{"formula": "marcasite FeTe₂", "case": "(010) face, 15.4 Å slab", "xc": "PBEsol", "remark": "doubtful", "mean distance to the nearest neighbour [Å]": 2.479, "distance between the film's outermost nuclei [Å]": 14.25, "shortest distance between two atoms [Å]": 2.391}
{"formula": "ordered WSi₁.₅Ge₀.₅", "sg": "Amm2, #38", "case": "(010) face, 6.9 Å slab", "xc": "PBE", "mean distance to the nearest neighbour [Å]": 2.543, "distance between the film's outermost nuclei [Å]": 5.200, "shortest distance between two atoms [Å]": 2.478}
{"formula": "CuZrSiAs", "sg": "P4/nmm, #129", "case": "(100) face, 3.7 Å slab", "xc": "PBE", "mean distance to the nearest neighbour [Å]": 2.487, "distance between the film's outermost nuclei [Å]": 2.995, "shortest distance between two atoms [Å]": 2.388}
{"formula": "α-ZrSi", "case": "(001) face, 7.9 Å slab", "xc": "PBEsol", "mean distance to the nearest neighbour [Å]": 2.552, "distance between the film's outermost nuclei [Å]": 6.773, "shortest distance between two atoms [Å]": 2.412}
{"formula": "MgPbSSe", "sg": "R3m", "case": "(11-20) surface, 6.1 Å film", "xc": "PBE", "mean distance to the nearest neighbour [Å]": 2.588, "distance between the film's outermost nuclei [Å]": 4.302, "shortest distance between two atoms [Å]": 2.379}
{"formula": "VNbP₂", "sg": "Imm2, #44", "case": "(010) face, 8.2 Å slab", "xc": "PBE", "mean distance to the nearest neighbour [Å]": 2.412, "distance between the film's outermost nuclei [Å]": 6.602, "shortest distance between two atoms [Å]": 2.351}
{"formula": "Ag", "sg": "R-3m, #166", "case": "(11-20) face, 8.6 Å slab", "xc": "PBEsol", "mean distance to the nearest neighbour [Å]": 2.775, "distance between the film's outermost nuclei [Å]": 6.970, "shortest distance between two atoms [Å]": 2.763}
{"formula": "zabuyelite (Li₂CO₃)", "sg": "C2/c, #15", "case": "(001) face, 5.8 Å slab", "xc": "PBE", "mean distance to the nearest neighbour [Å]": 1.492, "distance between the film's outermost nuclei [Å]": 3.337, "shortest distance between two atoms [Å]": 1.289}
{"formula": "VSiC2", "sg": "P3m1", "case": "(11-20) surface, 6.3 Å film", "xc": "PBE", "mean distance to the nearest neighbour [Å]": 1.851, "distance between the film's outermost nuclei [Å]": 4.839, "shortest distance between two atoms [Å]": 1.795}
{"formula": "HfSrTe₆", "sg": "Amm2, #38", "case": "isolated sheet, 2L", "xc": "PBE+D3(BJ)", "mean distance to the nearest neighbour [Å]": 3.060, "height between the outermost atoms [Å]": 21.79, "mean spacing of the layers [Å]": 12.64}
{"formula": "monoclinic Ga₂S₃", "sg": "Cc, #9", "case": "(010) face, 12.8 Å slab", "xc": "PBEsol", "mean distance to the nearest neighbour [Å]": 2.262, "distance between the film's outermost nuclei [Å]": 11.44, "shortest distance between two atoms [Å]": 2.178}
{"formula": "ordered GaTe₀.₂₅S₀.₇₅", "case": "isolated sheet", "xc": "PBE", "mean distance to the nearest neighbour [Å]": 2.407, "height between the outermost atoms [Å]": 4.963, "lattice constant a [Å]": 3.763, "lattice constant b [Å]": 6.471, "mean distance from S to its 3 nearest neighbours [Å]": 2.386, "mean distance from Te to its 3 nearest neighbours [Å]": 2.638}